Compound & Space group & System & Theory & Remark & γ_surf [J/m2] \\
\hline
(010)-oriented La₃NiSi₃ surface & #44 & film thickness 8.7 Å & DFT-LDA & doubtful: it includes the strain energy of another functional's geometry & 1.45 \\
(010)-oriented AgIn₅ surface & #65 & film thickness 13.1 Å & MACE-MPA-0 (machine-learned potential) & - & 0.32 \\
BaPt4In6 & I-42m & (001) surface, 14.9 Å film & r2SCAN+SOC & - & 1.09 \\
CoPt5Ni4 & P4/mmm & (110) surface, 7.6 Å film & DFT (PBEsol) & - & 2.45 \\
Ti4C3O & R-3m & (11-20) surface, 7.6 Å film & MACE-MPA-0 (machine-learned potential) & - & 3.17 \\
Y2SnC & R-3m & (11-20) surface, 5.4 Å film & hybrid DFT (HSE06) & doubtful: it includes the strain energy of another functional's geometry & 1.38 \\
(101̄0)-oriented Mg₃PdAl₃Ge₂ surface & #189 & film thickness 11.7 Å & DFT-LDA & doubtful: it includes the strain energy of another functional's geometry & 1.02 \\
W2C & P-31m & (11-20) surface, 7.8 Å film & DFT (r2SCAN) & - & 3.44 \\
(010)-oriented Sc₃Te₂S₂ surface & #12 & film thickness 9.4 Å & hybrid DFT (HSE06) & doubtful: it includes the strain energy of another functional's geometry & 0.70 \\
(112̄0)-oriented BaPd₂Ga surface & #166 & film thickness 6.6 Å & optPBE-vdW & doubtful: it includes the strain energy of another functional's geometry & 0.83 \\
(100)-oriented ZrTi₂In₅ surface & #139 & film thickness 6.4 Å & HSEsol & doubtful: it includes the strain energy of another functional's geometry & 1.50 \\
(001)-oriented MnPd₄ surface & #87 & film thickness 7.8 Å & DFT-LDA & not the ground state; doubtful: it includes the strain energy of another functional's geometry & 2.08 \\
(100)-oriented ordered Cd₀.₂Zn₀.₈S₀.₂Se₀.₈ surface & #119 & film thickness 8.0 Å & DFT-LDA & doubtful: it includes the strain energy of another functional's geometry & 0.50 \\
(110)-oriented monoclinic V₆C₅ surface & #12 & film thickness 12.5 Å & hybrid DFT (HSE06) & doubtful: it includes the strain energy of another functional's geometry & 3.09 \\
(112̄0)-oriented SrAgIn₂ surface & #166 & film thickness 7.0 Å & hybrid DFT (HSE06) & doubtful: it includes the strain energy of another functional's geometry & 0.65 \\
(010)-oriented VAu surface & #11 & film thickness 4.1 Å & MACE-MPA-0 (machine-learned potential) & doubtful & 1.39 \\
(111)-oriented Rb₂ReCl₆ surface & #225 & film thickness 5.7 Å & DFT (PBEsol) & not the ground state & 0.07 \\
(010)-oriented ZrMoN₂ surface & #62 & film thickness 6.1 Å & hybrid DFT (HSE06) & doubtful: it includes the strain energy of another functional's geometry & 2.42 \\
(010)-oriented Co₂PtNi₃ surface & #38 & film thickness 7.7 Å & hybrid DFT (HSE06) & doubtful: it includes the strain energy of another functional's geometry & 1.72 \\
(112̄0)-oriented ordered Sr₀.₅Ca₀.₅AuZn surface & #164 & film thickness 11.3 Å & r2SCAN+SOC & doubtful: it includes the strain energy of another functional's geometry & 0.87 \\
(110)-oriented CaCuBi surface & #216 & film thickness 9.3 Å & SOGGA & doubtful: it includes the strain energy of another functional's geometry & 0.86 \\
(101̄1)-oriented PdAu₂Zn₂ surface & #166 & film thickness 10.8 Å & PET-OMat-S (machine-learned potential) & - & 1.09 \\
(110)-oriented W₃Mo₄ surface & #12 & film thickness 12.9 Å & DFT (PBEsol) & - & 3.45 \\
(110)-oriented La₂PdZn surface & #11 & film thickness 10.6 Å & rev-vdW-DF2 & doubtful: it includes the strain energy of another functional's geometry & 1.14 \\
(010)-oriented CuHgInTe₃ surface & #8 & film thickness 11.1 Å & DFT (r2SCAN) & - & 0.27 \\
(100)-oriented TiTa surface & #65 & film thickness 9.3 Å & HSE12 & doubtful: it includes the strain energy of another functional's geometry & 2.31 \\
(101̄0)-oriented ordered Pb₂CdSe₂.₅Te₀.₅ surface & #164 & film thickness 7.4 Å & LAK & doubtful: it includes the strain energy of another functional's geometry & 0.35 \\
ScCr6Ge6 & P6/mmm & (10-11) surface, 7.6 Å film & DFT (PBEsol) & doubtful: the cells may be in different spin or electronic states, so their differences needn't come from the stated change & 1.94 \\
(100)-oriented BaAg₄Sb₂ surface & #136 & film thickness 12.7 Å & DFT (r2SCAN) & - & 0.54 \\
(110)-oriented Nb₅W₃ surface & #123 & film thickness 9.1 Å & r2SCAN+SOC & - & 2.66 \\
(100)-oriented KSnH surface & #40 & film thickness 7.0 Å & sX-LDA & doubtful: it includes the strain energy of another functional's geometry & 0.29 \\
(001)-oriented RbBeF₃ surface & #19 & film thickness 12.5 Å & hybrid DFT (HSE06) & - & 0.14 \\